Simulation summary

DFT-r2SCAN predicts that rhombohedral Ba2MgAu6Si(11-20) [R-3m] (d_slab = 10.1 Å) has a vacuum work function of 3.9 eV.
DFT-HSE06 predicts that monoclinic Ca2MgNi2 [C2/m] has a density of states within about 0.4 eV of the Fermi energy of 0.342 states/eV per atom.
r2SCAN+D3(BJ) gives the (001) surface of Ba2Si [Pnma] (5.0 Å film) a specific surface energy of 0.4 J/m².
DFT-r2SCAN gives cubic MgLaCuZn(110) [F-43m] (d_slab = 9.7 Å) a density of states within about 0.2 eV of the Fermi energy of 0.557 states/eV per atom.